Simulation summary

With r2SCAN+rVV10, we obtain for YBiHfO5 (Pbca) a heat of formation of -3.12 eV/atom. With r2SCAN, we obtain for SrZnO (P4/nmm) a heat of formation of -1.94 eV/atom. With r2SCAN, we obtain for L12 Ni3Ge a heat of formation of -0.24 eV/atom. In experiments on it, the formation enthalpy is -117 kJ/mol, or -0.303 eV/atom. Calculations on CrV2CN2 (P3m1, No. 156) with r2SCAN yield a heat of formation of -0.82 eV/atom.